GGA-PBEsol gives a neutral Be-on-Te antisite in BeZnTe2 (P-4m2) (32-atom cell) (remark: doubtful: the moment doesn't fit the electron count, so bands are partly filled on this k-mesh) a net spin magnetisation per cell of 1.853 μ_B and a largest atomic spin magnetic moment of 0.372 μ_B.
optB88-vdW predicts that an arsenic dopant on a tellurium site (As_Te) (site 2 of 2) in Pt₅Se₆Te₄ (P-3m1, trigonal) (1 out of 12) has a near-Fermi-level density of states (DOS, window half-width ≈ 0.4 eV) of 0.343 states/eV per atom.
PET-OMAD-S (machine-learned potential) gives the (010) surface of Cs2AuCuSe2 (C2/m) (5.4 Å film) an E_surf of 0.2 J/m².
r²SCAN+SOC gives TiRh₂Si(100) (I4/mmm, tetragonal) (5.9 Å thick layer) a work function φ of 4.3 eV.
r²SCAN predicts that Y₃PdAg₂(110) (P4/mmm, tetragonal) (5.0 Å thick layer) has an average nearest-neighbour interatomic distance of 2.854 angstrom, a slab thickness d between the centres of the outermost atoms of 2.609 angstrom and a shortest nearest-neighbor distance of 2.784 angstrom.
HSE predicts that an antimony dopant on a tin site (Sb_Sn) (10-fold site) in Pd₂AgSn₄ (R-3m, rhombohedral) (1 out of 16) has a near-Fermi-level density of states (DOS, window half-width ≈ 0.4 eV) of 0.326 states/eV per atom.
r²SCAN predicts that Ti₃VN₄ (Cmmm, orthorhombic) has an atomic volume of 9 Å³/atom.
r²SCAN+rVV10 gives Tl4ZrSe4 (C2/m) a direction-averaged hole mass m_h (harmonic mean) of 0.370 m_0.